Relaxed structures from a DFT study of a Si vacancy near the interface of Al2O3 on Si(001)

They can include metastable forms and reference structures, such as a clean host or a free molecule. Learned potentials proposed many of the starting structures, and made any amorphous part.

A periodic cell (Al54H4O93Si103, charge -1, net moment 1 μB), relaxed in r2SCAN:
254
Lattice="10.8885 0 0 0 10.8885 0 0.0498 0.3116 31.9149" pbc="T T T"
O 1.469 4.209 0.06
O 4.057 7.066 0.129
Si 6.031 10.399 0.521
Si 8.39 2.555 0.579
Si 0.259 5.263 0.558
Si 5.13 5.894 0.557
Si 10.725 0.416 0.705
Si 2.584 3.158 0.725
Si 7.765 8.734 0.669
Si 3.067 8.219 0.759
Si 6.901 1.3 1.879
Si 9.595 4.13 1.919
Si 1.411 6.918 1.853
Si 6.833 6.943 1.871
Si 9.532 9.666 1.908
Si 1.46 1.516 1.991
Si 4.133 4.309 2.006
Si 4.352 9.643 2.042
Si 5.541 2.807 3.181
Si 8.237 5.567 3.199
Si 0.07 8.286 3.213
Si 2.872 0.118 3.27
Si 8.256 0.103 3.389
Si 0.042 2.815 3.372
Si 2.74 5.612 3.361
Si 5.597 8.242 3.429
Si 4.187 1.502 4.635
Si 6.888 4.184 4.569
Si 9.595 6.932 4.606
Si 1.452 9.64 4.603
Si 9.619 1.449 4.748
Si 1.422 4.188 4.713
Si 4.131 6.938 4.71
Si 6.963 9.609 4.781
Si 5.529 0.127 6.017
Si 8.227 2.855 6.006
Si 5.522 5.533 5.966
Si 0.053 5.584 6.011
Si 2.779 8.311 6.041
Si 0.13 0.076 6.059
Si 2.791 2.781 6.052
Si 8.361 8.27 6.121
Si 4.171 4.18 7.331
Si 6.892 6.892 7.344
Si 6.894 1.481 7.38
Si 9.594 4.203 7.368
Si 1.407 6.944 7.399
Si 4.137 9.691 7.389
Si 1.493 1.355 7.495
Si 9.787 9.602 7.538
Si 8.28 0.105 8.724
Si 0.068 2.812 8.713
Si 5.51 2.86 8.709
Si 2.801 5.543 8.662
Si 8.226 5.558 8.726
Si 5.515 8.282 8.664
Si 0.307 8.285 9.02
Si 2.78 10.81 8.964
Si 4.132 1.5 10.018
Si 1.398 4.228 10.04
Si 4.026 7.036 10.003
Si 9.567 6.962 10.049
Si 6.857 9.66 10.049
Si 9.554 1.516 10.113
Si 6.803 4.269 10.068
Si 2.379 8.604 10.852
Si 5.5 0.18 11.368
Si 2.741 2.839 11.371
Si 10.898 5.598 11.38
Si 5.442 5.684 11.415
Si 8.198 8.31 11.432
Si 8.125 2.884 11.454
Si 10.846 0.175 11.552
Si 3.979 9.683 12.46
Si 1.346 7.095 12.587
Si 4.11 4.218 12.674
Si 9.492 4.305 12.72
Si 1.374 1.547 12.812
Si 6.787 1.497 12.839
Si 6.834 6.998 12.833
Si 9.459 9.699 12.867
Si 2.746 5.629 13.894
Si 5.378 8.463 13.982
Si 2.829 10.994 14.011
Si 5.403 2.896 14.149
Si 10.793 2.964 14.066
Si 10.848 8.29 14.127
Si 8.211 5.603 14.223
Si 8.085 0.163 14.288
Si 4.091 6.997 15.214
Si 1.407 4.262 15.307
Si 1.409 9.691 15.338
Si 4.066 1.484 15.525
Si 9.459 1.661 15.525
Si 6.78 4.211 15.535
Si 9.556 6.971 15.668
Si 6.657 9.684 15.661
Si 0.452 0.636 16.384
Si 2.134 2.333 16.52
Si 5.626 5.929 16.617
Si 2.633 8.155 16.601
Si 0.481 5.833 16.744
Si 7.915 2.738 17.034
Si 7.901 8.122 16.994
Si 5.548 0.44 17.074
O 1.529 7.046 17.178
O 6.793 6.915 17.288
O 6.928 1.387 17.504
H 4.808 5.416 17.736
H 0.183 0.36 17.829
O 3.568 8.723 17.784
O 2.161 2.382 18.196
O 0.412 5.047 18.19
O 8.439 8.788 18.369
O 8.248 3.348 18.473
O 5.164 0.378 18.727
Al 1.594 0.864 19.242
Al 1.053 3.634 19.219
O 1.49 10.036 19.282
Al 6.996 0.895 19.387
Al 3.71 8.28 19.441
O 8.761 0.618 19.592
O 2.496 4.678 19.576
O 5.411 7.627 19.599
O 0.333 2.063 19.678
Al 1.148 6.056 19.722
O 5.422 4.697 19.817
O 7.91 5.621 19.852
Al 8.622 9.646 19.916
Al 6.249 6.169 20.01
O 2.234 7.48 20.001
Al 7.599 3.783 20.134
O 10.674 7.214 20.075
O 6.558 2.292 20.318
Al 0.843 8.786 20.344
O 6.886 10.182 20.331
Al 4.417 0.215 20.405
O 2.875 1.069 20.48
Al 9.816 1.608 20.614
Al 3.899 4.43 20.557
O 0.276 4.684 20.565
Al 9.109 6.639 20.691
O 4.261 9.408 20.699
O 10.151 9.632 20.795
Al 6.004 8.722 20.966
O 8.066 8.114 21.077
O 9.053 3.14 21.153
O 4.124 3.042 21.625
O 6.102 6.613 21.775
O 5.196 0.734 21.929
O 10.593 0.934 22.039
Al 2.808 1.9 22.044
O 3.402 5.497 21.993
Al 5.837 2.498 22.062
O 6.917 4.056 22.054
Al 10.425 4.441 22.127
O 1.365 9.21 22.107
O 9.075 5.698 22.224
O 1.519 3.108 22.376
Al 10.631 10.036 22.507
Al 4.648 6.464 22.741
O 6.205 9.134 22.737
O 7.356 1.665 22.9
Al 8.196 8.443 22.882
Al 6.655 10.928 22.901
Al 8.317 3.116 22.961
Al 2.17 4.641 22.966
O 0.714 5.601 23.049
Al 7.217 5.576 23.091
O 9.987 8.298 23.173
O 2.172 0.884 23.323
O 3.975 7.96 23.261
O 8.341 10.213 23.26
O 10.062 3.175 23.434
Al 2.418 8.765 23.402
Al 0.426 1.818 23.493
Al 10.896 6.984 23.943
O 5.29 2.729 23.973
O 5.481 5.572 23.983
O 7.648 7.149 23.958
O 10.753 10.81 24.241
O 7.948 4.347 24.305
Al 4.977 9.171 24.28
O 2.991 4.129 24.423
O 5.726 10.823 24.5
O 1.458 7.835 24.57
Al 4.751 4.206 24.706
O 3.191 9.747 24.728
Al 9.137 10.477 24.841
Al 2.132 0.441 25.081
Al 5.074 1.42 25.095
O 1.039 2.061 25.283
O 10.255 6.142 25.356
Al 8.873 5.046 25.595
O 3.441 1.567 25.696
Al 7.404 7.673 25.651
O 5.713 8.287 25.652
O 8.563 9.038 25.708
Al 2.32 3.155 25.851
O 8.558 0.602 26.192
Al 2.005 8.437 26.192
O 1.435 10.22 26.444
O 4.5 4.338 26.488
O 7.729 6.089 26.451
O 5.879 2.007 26.572
O 1.857 4.904 26.551
O 9.874 4.207 26.817
O 3.475 7.432 26.764
Al 0.288 5.732 26.914
Al 3.397 5.696 27.07
Al 7.361 1.365 27.191
O 0.803 7.511 27.176
Al 5.195 8.105 27.428
Al 8.237 9.745 27.372
O 2.747 2.884 27.741
Al 4.737 2.861 27.691
O 7.258 8.278 27.683
Al 0.425 10.845 27.772
Al 9.684 2.967 28.012
O 9.944 9.712 27.971
O 7.971 2.638 28.196
Al 7.627 6.577 28.181
O 7.062 10.878 28.228
O 5.663 6.535 28.274
O 10.629 1.506 28.351
O 4.696 9.419 28.395
Al 10.656 8.121 28.487
O 9.447 6.88 28.55
O 0.524 5.217 28.683
O 4.447 1.347 28.791
Al 1.916 4.185 28.886
O 3.328 5.27 28.852
O 1.824 10.927 28.95
Al 2.716 1.535 28.962
O 5.615 3.771 28.967
Al 5.469 10.743 29.146
O 7.975 5.212 29.305
Al 5.012 5.394 29.434
Al 7.296 3.627 29.559
Al 9.829 5.399 29.641
O 9.922 3.504 29.697
O 1.657 2.684 29.901
O 0.602 8.575 29.873
Al 10.863 2.063 30.21
Al 1.435 9.925 30.402
O 5.728 10.898 30.863
O 0.425 0.415 31.047
O 5.546 5.539 31.048
O 7.564 3.148 31.178
O 10.324 5.987 31.191
H 8.23 8.667 31.196
H 3.438 2.844 31.55
O 2.636 9.58 31.543
O 9.812 1.965 31.899

A periodic cell (Al54H4O93Si103), relaxed in r2SCAN:
254
Lattice="10.8885 0 0 0 10.8885 0 0.0498 0.3116 31.9149" pbc="T T T"
O 1.461 4.264 0.076
O 4.028 7.103 0.144
Si 6.027 10.448 0.527
Si 8.378 2.593 0.576
Si 0.241 5.309 0.554
Si 5.105 5.933 0.556
Si 10.697 0.454 0.711
Si 2.571 3.206 0.727
Si 3.042 8.273 0.746
Si 7.753 8.782 0.688
Si 1.38 6.986 1.846
Si 6.91 1.348 1.909
Si 9.572 4.176 1.905
Si 6.803 6.994 1.869
Si 1.443 1.557 1.979
Si 4.117 4.352 2.022
Si 4.316 9.711 2.016
Si 9.483 9.73 1.958
Si 5.531 2.844 3.193
Si 8.211 5.609 3.182
Si 0.042 8.349 3.224
Si 2.852 0.175 3.271
Si 0.019 2.856 3.349
Si 2.715 5.683 3.346
Si 5.546 8.312 3.398
Si 8.229 0.163 3.475
Si 4.161 1.55 4.65
Si 6.882 4.224 4.564
Si 9.551 6.983 4.583
Si 1.436 9.705 4.611
Si 1.385 4.253 4.662
Si 4.121 7.002 4.699
Si 9.671 1.506 4.804
Si 6.825 9.672 4.807
Si 5.531 5.611 5.94
Si 2.809 2.925 6.002
Si 8.202 2.879 6.007
Si 10.89 5.603 5.973
Si 2.726 8.339 6.036
Si 8.265 8.329 6.046
Si 5.362 0.147 6.143
Si 0.261 0.182 6.156
Si 4.175 4.299 7.307
Si 1.37 6.937 7.339
Si 6.866 6.95 7.342
Si 6.829 1.526 7.373
Si 9.572 4.231 7.35
Si 9.658 9.697 7.369
Si 1.74 1.556 7.601
Si 3.909 9.67 7.567
Si 8.238 0.153 8.686
Si 0.086 2.868 8.721
Si 5.458 2.919 8.683
Si 2.778 5.6 8.681
Si 8.209 5.584 8.729
Si 0.065 8.305 8.721
Si 5.453 8.294 8.723
Si 3.84 1.544 9.674
Si 1.594 9.629 9.868
Si 9.54 6.998 10.049
Si 6.829 9.695 10.018
Si 9.608 1.486 10.071
Si 6.857 4.211 10.063
Si 1.377 4.289 10.055
Si 4.149 6.898 10.095
Si 5.323 0.211 11.155
Si 2.726 2.846 11.313
Si 0.158 10.978 11.326
Si 8.178 2.823 11.417
Si 10.888 5.64 11.381
Si 2.744 8.261 11.39
Si 8.187 8.347 11.419
Si 5.554 5.578 11.45
Si 4.152 9.693 12.601
Si 1.408 1.502 12.742
Si 6.728 1.457 12.712
Si 4.156 4.142 12.661
Si 9.514 4.277 12.694
Si 1.362 6.926 12.777
Si 6.904 6.97 12.839
Si 9.575 9.685 12.764
Si 10.837 2.919 14.01
Si 2.808 5.495 13.975
Si 5.515 8.44 14.049
Si 2.839 10.978 14.023
Si 5.431 2.832 14.139
Si 10.864 8.275 14.147
Si 8.122 0.141 14.159
Si 8.258 5.564 14.221
Si 4.134 6.981 15.204
Si 1.426 4.17 15.336
Si 1.419 9.674 15.348
Si 4.076 1.449 15.537
Si 9.457 1.65 15.452
Si 6.797 4.188 15.513
Si 9.588 6.936 15.67
Si 6.77 9.683 15.662
Si 0.412 0.596 16.383
Si 2.13 2.263 16.547
Si 5.66 5.916 16.61
Si 2.661 8.13 16.587
Si 0.51 5.791 16.736
Si 7.936 2.724 17.014
Si 7.96 8.1 17.002
Si 5.584 0.419 17.069
O 1.571 7 17.132
O 6.831 6.908 17.255
O 6.952 1.378 17.489
H 4.852 5.394 17.732
H 0.091 0.312 17.811
O 3.591 8.699 17.769
O 2.181 2.338 18.212
O 0.43 5.028 18.187
O 8.279 3.339 18.447
O 8.492 8.754 18.378
O 5.19 0.358 18.713
Al 1.059 3.617 19.231
Al 1.611 0.846 19.273
O 1.492 10.023 19.259
Al 7.017 0.879 19.39
Al 3.738 8.256 19.431
O 8.778 0.603 19.588
O 2.502 4.657 19.577
O 5.442 7.613 19.581
O 0.341 2.043 19.674
Al 1.164 6.04 19.732
O 5.42 4.691 19.806
O 7.924 5.608 19.844
Al 8.642 9.63 19.92
Al 6.26 6.15 20.018
O 2.251 7.466 19.981
Al 7.631 3.768 20.123
O 10.692 7.2 20.076
O 6.578 2.288 20.302
Al 0.86 8.775 20.339
O 6.903 10.162 20.313
Al 4.439 11.083 20.405
O 2.894 1.041 20.497
Al 9.828 1.591 20.619
Al 3.908 4.419 20.56
O 0.281 4.671 20.562
Al 9.123 6.626 20.69
O 4.282 9.386 20.687
O 10.17 9.622 20.794
Al 6.026 8.701 20.964
O 9.068 3.126 21.146
O 8.082 8.103 21.077
O 4.139 3.029 21.62
O 6.108 6.614 21.772
O 5.223 0.723 21.918
O 10.614 0.923 22.037
O 6.93 4.051 22.047
O 3.412 5.489 21.991
Al 2.823 1.894 22.052
Al 5.854 2.493 22.055
Al 10.441 4.433 22.133
O 1.384 9.201 22.101
O 9.086 5.686 22.221
O 1.534 3.105 22.372
Al 10.647 10.025 22.509
Al 4.656 6.46 22.742
O 6.22 9.129 22.734
O 7.369 1.661 22.895
Al 8.21 8.438 22.883
Al 6.67 10.923 22.904
Al 8.328 3.113 22.96
Al 2.182 4.636 22.97
O 0.726 5.597 23.048
Al 7.227 5.569 23.092
O 10.001 8.293 23.171
O 2.183 0.881 23.327
O 3.987 7.956 23.261
O 8.355 10.209 23.256
O 10.074 3.165 23.43
Al 2.431 8.762 23.404
Al 0.436 1.805 23.499
Al 10.91 6.982 23.944
O 5.3 2.725 23.969
O 5.492 5.565 23.979
O 7.659 7.143 23.956
O 10.761 10.808 24.241
O 7.96 4.343 24.303
Al 4.987 9.169 24.279
O 2.999 4.129 24.428
O 5.737 10.822 24.498
O 1.469 7.835 24.573
Al 4.761 4.201 24.708
O 3.204 9.748 24.726
Al 9.145 10.476 24.84
Al 2.15 0.439 25.085
Al 5.085 1.418 25.095
O 1.047 2.056 25.287
O 10.263 6.146 25.356
Al 8.878 5.053 25.592
Al 7.408 7.673 25.647
O 3.452 1.569 25.698
O 5.719 8.288 25.653
O 8.567 9.038 25.706
Al 2.326 3.153 25.853
O 8.564 0.602 26.191
Al 2.011 8.438 26.196
O 7.731 6.092 26.448
O 1.446 10.223 26.445
O 4.506 4.339 26.49
O 5.883 2.009 26.574
O 1.861 4.904 26.565
O 9.877 4.217 26.817
O 3.481 7.439 26.767
Al 0.29 5.74 26.917
Al 3.407 5.702 27.069
Al 7.367 1.368 27.189
O 0.808 7.517 27.182
Al 5.201 8.113 27.432
Al 8.239 9.749 27.369
O 2.747 2.883 27.741
Al 4.741 2.864 27.692
O 7.259 8.284 27.685
Al 0.42 10.861 27.755
Al 9.681 2.98 28.009
O 9.948 9.721 27.966
O 7.969 2.646 28.193
Al 7.626 6.583 28.177
O 7.068 10.885 28.23
O 10.626 1.521 28.347
O 5.665 6.538 28.272
O 4.706 9.421 28.412
O 9.446 6.886 28.543
Al 10.655 8.13 28.488
O 0.521 5.222 28.688
O 4.444 1.351 28.795
Al 1.916 4.191 28.866
O 3.329 5.275 28.852
Al 2.714 1.54 28.965
O 5.613 3.776 28.975
O 1.802 10.942 28.953
Al 5.475 10.756 29.148
O 7.969 5.223 29.309
Al 5.011 5.401 29.433
Al 7.297 3.633 29.553
Al 9.824 5.411 29.635
O 9.909 3.513 29.7
O 1.655 2.697 29.906
O 0.578 8.577 29.892
Al 10.86 2.077 30.197
Al 1.402 9.942 30.395
O 5.745 10.943 30.868
O 0.385 0.426 31.057
O 5.521 5.571 31.055
O 7.54 3.165 31.183
O 10.303 6.013 31.188
H 8.252 8.726 31.225
O 2.622 9.626 31.525
H 3.437 2.907 31.556
O 9.798 2.004 31.91

A periodic cell (Al54H4O93Si103), relaxed in r2SCAN:
254
Lattice="10.8885 0 0 0 10.8885 0 0.0498 0.3116 31.9149" pbc="T T T"
O 1.483 4.302 0.069
O 4.068 7.143 0.127
Si 6.055 10.47 0.523
Si 8.406 2.617 0.569
Si 0.263 5.345 0.552
Si 5.134 5.965 0.55
Si 10.74 0.482 0.705
Si 2.6 3.262 0.737
Si 3.076 8.302 0.738
Si 7.791 8.81 0.685
Si 1.416 7.018 1.846
Si 6.928 1.378 1.89
Si 9.596 4.207 1.899
Si 6.838 7.016 1.862
Si 9.546 9.75 1.934
Si 1.477 1.601 1.978
Si 4.137 4.42 2.039
Si 4.349 9.729 2.02
Si 5.558 2.893 3.172
Si 8.243 5.639 3.187
Si 0.089 8.375 3.232
Si 2.885 0.209 3.261
Si 0.053 2.908 3.349
Si 8.287 0.194 3.418
Si 2.75 5.757 3.383
Si 5.583 8.323 3.399
Si 4.201 1.592 4.617
Si 6.895 4.266 4.563
Si 9.596 7.005 4.591
Si 1.479 9.741 4.617
Si 1.411 4.313 4.674
Si 6.934 9.68 4.736
Si 9.672 1.557 4.768
Si 4.147 7.081 4.766
Si 5.543 0.214 6.008
Si 2.819 2.939 5.985
Si 8.235 2.939 6.001
Si 5.526 5.609 5.97
Si 0.062 5.679 6.02
Si 0.212 0.192 6.101
Si 8.299 8.33 6.057
Si 2.81 8.5 6.132
Si 4.188 4.254 7.339
Si 6.88 6.953 7.344
Si 6.872 1.585 7.362
Si 9.585 4.29 7.353
Si 1.435 7.045 7.39
Si 9.673 9.71 7.386
Si 1.619 1.578 7.494
Si 4.18 9.927 7.53
Si 8.236 0.167 8.684
Si 5.291 2.693 8.716
Si 0.042 2.868 8.716
Si 2.789 5.597 8.68
Si 5.484 8.321 8.711
Si 8.181 5.572 8.754
Si 0.153 8.433 8.791
Si 3.455 0.873 9.386
Si 6.737 4.128 10.003
Si 1.397 4.232 10.026
Si 9.579 7.011 10.026
Si 6.859 9.672 10.024
Si 9.568 1.49 10.102
Si 4.112 6.947 10.078
Si 1.571 9.871 10.082
Si 5.315 0.116 11.204
Si 2.679 2.624 11.207
Si 8.104 2.823 11.403
Si 5.484 5.54 11.407
Si 10.886 5.594 11.374
Si 2.694 8.277 11.418
Si 8.185 8.291 11.447
Si 10.891 10.967 11.479
Si 4.089 4.02 12.554
Si 6.688 1.427 12.714
Si 9.474 4.253 12.674
Si 4.129 9.638 12.654
Si 1.352 1.48 12.787
Si 1.337 6.896 12.773
Si 6.854 6.908 12.816
Si 9.478 9.646 12.852
Si 2.767 5.406 13.922
Si 10.786 2.917 14.031
Si 2.806 10.949 14.05
Si 5.38 2.808 14.119
Si 5.493 8.37 14.083
Si 8.226 5.529 14.217
Si 10.836 8.235 14.173
Si 8.045 10.994 14.213
Si 4.095 6.886 15.182
Si 1.393 4.143 15.338
Si 1.395 9.634 15.367
Si 4.051 1.428 15.544
Si 9.423 1.616 15.464
Si 6.761 4.146 15.497
Si 9.552 6.895 15.677
Si 6.712 9.643 15.7
Si 0.382 0.559 16.398
Si 2.1 2.234 16.551
Si 5.632 5.864 16.614
Si 2.641 8.073 16.579
Si 0.482 5.76 16.745
Si 7.902 2.694 17.016
Si 7.928 8.06 17.02
Si 5.546 0.395 17.092
O 1.537 6.971 17.149
O 6.796 6.865 17.26
O 6.927 1.343 17.501
H 4.83 5.342 17.739
O 3.596 8.635 17.745
H 0.053 0.287 17.826
O 2.17 2.318 18.214
O 0.409 4.995 18.193
O 8.242 3.329 18.441
O 8.471 8.716 18.39
O 5.155 0.346 18.732
Al 1.053 3.601 19.238
Al 1.604 0.832 19.281
O 1.512 10.006 19.252
Al 7.001 0.864 19.402
Al 3.734 8.244 19.423
O 8.765 0.591 19.593
O 2.5 4.644 19.572
O 5.44 7.609 19.574
O 0.329 2.028 19.673
Al 1.161 6.027 19.731
O 5.422 4.685 19.812
O 7.922 5.602 19.845
Al 8.635 9.614 19.923
Al 6.259 6.148 20.012
O 2.25 7.453 19.979
Al 7.616 3.762 20.125
O 10.692 7.189 20.074
O 6.567 2.278 20.308
Al 0.863 8.764 20.336
O 6.893 10.144 20.312
Al 4.418 11.069 20.423
O 2.877 1.033 20.512
Al 9.816 1.582 20.62
Al 3.905 4.413 20.56
O 0.284 4.662 20.57
Al 9.123 6.617 20.692
O 4.269 9.369 20.692
O 10.175 9.617 20.782
Al 6.016 8.686 20.972
O 9.058 3.118 21.142
O 8.088 8.097 21.083
O 4.133 3.024 21.622
O 6.104 6.624 21.765
O 5.218 0.715 21.924
O 10.615 0.918 22.032
O 6.925 4.05 22.048
O 3.411 5.487 21.988
Al 2.812 1.897 22.059
Al 5.847 2.488 22.06
Al 10.446 4.427 22.141
O 1.386 9.2 22.096
O 9.087 5.678 22.223
O 1.528 3.107 22.378
Al 10.648 10.023 22.502
Al 4.654 6.459 22.739
O 6.218 9.128 22.738
O 7.366 1.659 22.896
Al 8.214 8.437 22.885
Al 6.668 10.92 22.907
Al 8.324 3.111 22.959
Al 2.183 4.637 22.972
O 0.727 5.598 23.052
Al 7.23 5.568 23.094
O 10.006 8.296 23.168
O 8.355 10.209 23.249
O 2.181 0.88 23.334
O 3.987 7.954 23.265
O 10.07 3.155 23.431
Al 2.435 8.769 23.402
Al 0.427 1.792 23.509
Al 10.916 6.988 23.945
O 5.302 2.726 23.969
O 5.495 5.565 23.972
O 7.663 7.143 23.957
O 10.756 10.819 24.235
O 7.963 4.344 24.306
Al 4.99 9.169 24.282
O 3.005 4.128 24.426
O 5.743 10.823 24.504
O 1.473 7.843 24.572
Al 4.766 4.203 24.707
O 3.212 9.752 24.725
Al 9.142 10.484 24.834
Al 2.164 0.446 25.092
Al 5.095 1.422 25.1
O 1.053 2.058 25.294
O 10.266 6.156 25.355
Al 8.883 5.06 25.593
Al 7.415 7.679 25.649
O 3.462 1.576 25.703
O 5.726 8.289 25.654
O 8.573 9.046 25.701
Al 2.329 3.162 25.856
O 8.567 0.611 26.186
Al 2.019 8.448 26.194
O 1.453 10.231 26.441
O 4.517 4.353 26.487
O 7.74 6.099 26.451
O 5.896 2.024 26.573
O 1.87 4.919 26.554
O 9.889 4.229 26.816
O 3.489 7.45 26.768
Al 0.299 5.752 26.914
Al 3.413 5.713 27.066
Al 7.379 1.382 27.19
O 0.815 7.529 27.179
Al 5.21 8.125 27.433
Al 8.249 9.762 27.365
O 2.757 2.901 27.741
Al 4.754 2.88 27.691
O 7.271 8.297 27.681
Al 0.432 10.876 27.753
Al 9.696 2.995 28.012
O 9.959 9.737 27.961
O 7.984 2.66 28.193
Al 7.638 6.598 28.179
O 7.08 10.898 28.229
O 10.642 1.537 28.349
O 5.678 6.554 28.277
O 4.717 9.438 28.407
O 9.458 6.904 28.544
Al 10.668 8.147 28.486
O 0.537 5.24 28.685
O 4.459 1.369 28.794
O 3.341 5.291 28.849
Al 1.93 4.209 28.877
O 1.822 10.959 28.942
Al 2.729 1.558 28.963
O 5.627 3.793 28.972
Al 5.488 10.77 29.147
O 7.986 5.239 29.308
Al 5.023 5.417 29.434
Al 7.309 3.651 29.55
Al 9.84 5.431 29.636
O 9.932 3.533 29.698
O 1.679 2.715 29.913
O 0.598 8.603 29.884
Al 10.881 2.097 30.198
Al 1.428 9.963 30.389
O 5.762 10.953 30.865
O 0.424 0.455 31.051
O 5.535 5.581 31.056
O 7.567 3.184 31.176
O 10.325 6.044 31.183
H 8.274 8.748 31.218
O 2.65 9.653 31.517
H 3.482 2.975 31.57
O 9.827 2.025 31.906
